| Crystal | Space group | Case | Functional | Result |
|---|---|---|---|---|
| TaNbN | P4/nmm | (100) surface, 4.7 Å film | PBEsol | work function φ 3.86 eV |
| Sr2TiRuO6 | I4/m | - | PBE | DOS near EF (about ±0.4 eV) 0.267 states/eV per atom; spin polarization near EF -51.19 %; maximum local spin moment 1.512 μB |
| InGaNAs | P3m1 | - | PET-OMat-S (machine-learned potential) | average volume per atom 19.7 Å^3/atom |
| ZnSiN2 | R3m | - | optB88-vdW | theoretical largest Eg near the Fermi energy 0.904 eV; theoretical E_LUMO − E_HOMO 0.904 eV |
| Mg3S2Se | I-4m2 | neutral oxygen in an interstitial position, 30-atom supercell, referenced to the pure elements | MACE-MPA-0 (machine-learned potential) | defect formation enthalpy ΔHf -0.77 eV |
| SiC | - | isolated sheet | PBE | E_vac − E_VBM 5.04 eV |
| Ta2TiC3 | Immm | (001) surface plane, slab thickness = 9.3 Å | LDA | DOS near EF (about ±0.2 eV) 0.351 states/eV per atom |
| TaSTe | I-4m2 | neutral sulfur vacancy, 24-atom supercell, referenced to the pure elements | PBE | defect formation enthalpy ΔHf 3.49 eV |